- a-InGaZnO<sub>4</sub> obtained at a quenching rate of 270 K ps⁻¹, O atom (bonded to 1 In, 1 Ga and 2 Zn; 3.71 Å from the defect) at interstitial H (charge -1; as a hydroxyl; nearest metals Ga at 2.3 Å, Ga at 2.6 Å, In at 2.9 Å, Ga at 2.9 Å and Zn at 3.0 Å): LAK on r²SCAN geometries (remark: such values missed their lab check; a learned potential made the glass; metals trap two of the electrons, and in HSE06 such forms are almost never as stable as charge +1; includes a lasting rearrangement of the glass) ¹⁷O quadrupolar coupling constant C_Q 3.10 MHz
- amorphous In-Ga oxide (In:Ga = 1:1), O atom (bonded to 3 In and 1 Ga at 2.08 to 2.16 Å), defect-free, quenched sample 2: HSE06 on r²SCAN geometries (remark: such values missed their lab check; a learned potential made the glass) ¹⁷O quadrupolar coupling constant C_Q 2.29 MHz
- amorphous In2O3, O atom (bonded to 3 In; 3.66 Å from the defect) at an O vacancy holding one H (charge +1; as H on metal; the missing O was bonded to 3 In; nearest metals In at 2.2 Å, In at 2.2 Å, In at 2.3 Å, In at 3.8 Å and In at 3.8 Å): r2SCAN (remark: such values missed their lab check; a learned potential made the glass) ¹⁷O quadrupolar coupling constant C_Q 4.46 MHz, quadrupole asymmetry parameter η 0.30
- amorphous oxide with a metal composition of In:Ga:Zn = 5:1:3, O atom (bonded to 1 In, 1 Ga and 1 Zn at 1.77 to 2.18 Å), quenched structure 1, no defects: HSE06 on r²SCAN geometries (remark: such values missed their lab check; a learned potential made the glass) ¹⁷O quadrupolar coupling constant C_Q 4.36 MHz
- amorphous oxide with a metal composition of In:Ga:Zn = 1:1:2, O atom (bonded to 3 Ga and 1 Zn; to 2 Ga and 1 Zn without the defect; 3.24 Å from the defect) at an O vacancy (charge 0; the missing O was bonded to 2 Ga and 1 Zn; nearest metals Ga at 1.6 Å, Ga at 1.6 Å, Zn at 2.4 Å, Zn at 3.2 Å and Zn at 3.6 Å): HSE06 on r²SCAN geometries (remark: such values missed their lab check; a learned potential made the glass) ¹⁷O quadrupolar coupling constant C_Q -2.61 MHz
- amorphous oxide with a metal composition of In:Ga:Zn = 1:2:1, O atom (bonded to 1 In and 2 Ga; 3.07 Å from the defect) at an O vacancy holding two H (charge +2; as one H on metal and a hydroxyl; the missing O was bonded to 1 In, 2 Ga and 1 Zn; nearest metals Zn at 1.8 Å, In at 2.0 Å, Ga at 2.4 Å, Ga at 2.8 Å and Ga at 3.2 Å): HSE06 on r²SCAN geometries (remark: such values missed their lab check; a learned potential made the glass; includes a lasting rearrangement of the glass) ¹⁷O quadrupolar coupling constant C_Q 6.00 MHz
- amorphous oxide with a metal composition of In:Ga:Zn = 2:3:1, O atom (bonded to 3 Ga; 3.60 Å from the defect) at interstitial H (charge -1; as a hydroxyl; nearest metals Ga at 2.4 Å, In at 2.6 Å, Ga at 2.6 Å, In at 3.0 Å and Zn at 3.1 Å): HSE06 on r²SCAN geometries (remark: such values missed their lab check; a learned potential made the glass; metals trap two of the electrons, and in HSE06 such forms are almost never as stable as charge +1) ¹⁷O quadrupolar coupling constant C_Q 5.99 MHz
- amorphous Ga2O3, O atom (bonded to 3 Ga at 1.83 to 1.94 Å), defect-free, quenched sample 3: r²SCAN with semicore states (remark: such values missed their lab check; a learned potential made the glass) ¹⁷O quadrupolar coupling constant C_Q 6.35 MHz